Calculated properties

GGA-PBEsol predicts that Ti<sub>8</sub>Ge (space group I4/mmm, no. 139) has a density of states within about 0.2 eV of the Fermi level of 1.188 states/eV per atom.
r2SCAN+SOC gives ReUB<sub>3</sub> (space group P6<sub>3</sub>/mmc, no. 194) ((0001) plane strained biaxially by +3.6%, remaining dimensions unchanged) a density of states within about 0.2 eV of the Fermi level of 0.969 states/eV per atom, an energy relative to the unstrained cell of 59.23 meV/atom and a mean in-plane stress, positive in tension of 21.07 GPa.
HSE gives Pt<sub>2</sub>Nb<sub>3</sub>Hf<sub>3</sub> (space group Pmm2, no. 25) (ε_[010] = -3%, uniaxial) a density of states within about 0.2 eV of the Fermi level of 0.389 states/eV per atom, an energy relative to the unstrained cell of 17.00 meV/atom and a uniaxial stress, positive in tension of -10.21 GPa.
GGA-PBEsol gives Gd<sub>2</sub>C (space group R-3m, no. 166) a density of states within about 0.2 eV of the Fermi level of 0.680 states/eV per atom, a mean Fermi velocity of 2.829 10⁵ m/s, a spin polarisation near the Fermi level of 1.88 % and a largest spin moment on one atom of 7.077 μB.
HSE gives PdRuGe<sub>2</sub>Si<sub>2</sub> (space group R-3m, no. 166) (same cell size and shape as RuNiGe<sub>2</sub>Si<sub>2</sub>) a density of states within about 0.2 eV of the Fermi level of 0.285 states/eV per atom.
OFR2 gives MoHfCN (space group P3m1, no. 156) a density of states within about 0.2 eV of the Fermi level of 0.378 states/eV per atom.
TM predicts that GaPd<sub>6</sub>W (space group P4/mmm, no. 123) (ε<sub>biax</sub> = +2% in the (100) plane) has a density of states within about 0.2 eV of the Fermi level of 0.704 states/eV per atom.
GGA-PBEsol gives Ag2Cu3In5 (space group P3m1) (remark: doubtful) a density of states within about 0.2 eV of the Fermi level of 0.337 states/eV per atom.
MGGAC gives Rh<sub>2</sub>FeHf<sub>3</sub> (space group P4/mmm, no. 123) a density of states within about 0.2 eV of the Fermi level of 0.701 states/eV per atom, a spin polarisation near the Fermi level of 3.66 % and a largest spin moment on one atom of 1.266 μB.
r²SCAN predicts that Fe<sub>7</sub>Si (space group I4/mmm, no. 139) has a density of states within about 0.2 eV of the Fermi level of 0.555 states/eV per atom, a spin polarisation near the Fermi level of -35.72 % and a largest spin moment on one atom of 2.725 μB.
HISS gives InAuNb (space group P6<sub>3</sub>/mmc, no. 194) (same cell size and shape as NbAuAl) a density of states within about 0.2 eV of the Fermi level of 0.463 states/eV per atom.
r2SCAN+SOC gives Ti3Pd5 (space group P4/mmm) (at 10 GPa) a density of states within about 0.2 eV of the Fermi level of 0.600 states/eV per atom.
DFT-LDA gives SnCuCo (space group I4mm, no. 107) (at p = 8 GPa) a density of states within about 0.2 eV of the Fermi level of 0.703 states/eV per atom, a mean Fermi velocity of 3.529 10⁵ m/s, a spin polarisation near the Fermi level of -28.51 % and a largest spin moment on one atom of 0.591 μB.
optB88-vdW predicts that rutile WO<sub>2</sub> (at p = 3 GPa) has a density of states within about 0.2 eV of the Fermi level of 0.313 states/eV per atom.
GGA-PBEsol gives InAu<sub>5</sub> (space group P2/m, no. 10) a density of states within about 0.2 eV of the Fermi level of 0.309 states/eV per atom.
DFT-LDA gives AgCoFeV (space group Pmmm, no. 47) (remark: doubtful) a density of states within about 0.2 eV of the Fermi level of 0.881 states/eV per atom, a mean Fermi velocity of 1.880 10⁵ m/s, a spin polarisation near the Fermi level of -81.64 % and a largest spin moment on one atom of 1.375 μB.